Calculated properties

Crystal	Symmetry	System	Theory	Remark	Result
rhombohedral SrSi2	R-3m, No. 166	-	r2SCAN	-	mean density of states in a window of roughly ±0.2 eV centred on E_F 0.159 states/eV per atom; ħω_p (directional average) 2.567 eV; intraband plasma energy for polarisation parallel to the basal plane 2.727 eV; direction-averaged ρλ 47.47 10⁻¹⁶ Ω m²; resistivity–mean free path product in the basal plane 40.23 10⁻¹⁶ Ω m²; ρλ along the c-axis 74.18 10⁻¹⁶ Ω m²
tetragonal Au5AgGa	P4/mmm, No. 123	-	PBEsol+D3(BJ)	doubtful	mean density of states in a window of roughly ±0.2 eV centred on E_F 0.348 states/eV per atom
B2 YAl	-	-	r2SCAN+D3(BJ)	-	mean density of states in a window of roughly ±0.2 eV centred on E_F 0.319 states/eV per atom; Fermi-surface average of v_F 6.036 10⁵ m/s; ħω_p (directional average) 3.711 eV; direction-averaged ρλ 23.64 10⁻¹⁶ Ω m²
rhombohedral Y2GeC	R-3m, No. 166	same cell size and shape as Y2SnC	rMS-RPBEl	-	mean density of states in a window of roughly ±0.2 eV centred on E_F 0.260 states/eV per atom; Fermi-surface average of v_F 6.594 10⁵ m/s
tetragonal HfMo5Ga2	P-4m2, No. 115	-	PBEsol	-	mean density of states in a window of roughly ±0.2 eV centred on E_F 0.584 states/eV per atom; G_Hill 106.3 GPa; Young's modulus (Voigt–Reuss–Hill average) 274.5 GPa; c11 419.6 GPa; c12 125.3 GPa; c13 126.8 GPa
orthorhombic ZrCuInAl	Pmmm, No. 47	-	WC	-	mean density of states in a window of roughly ±0.2 eV centred on E_F 0.361 states/eV per atom; Fermi-surface average of v_F 5.706 10⁵ m/s
tetragonal LaYSbC2	I4mm, No. 107	same cell size and shape as LaYSbO2	LDA	-	mean density of states in a window of roughly ±0.2 eV centred on E_F 0.930 states/eV per atom
rhombohedral NbMoCN	R3m, No. 160	-	HSE06	-	mean density of states in a window of roughly ±0.2 eV centred on E_F 0.277 states/eV per atom; Fermi-surface average of v_F 6.777 10⁵ m/s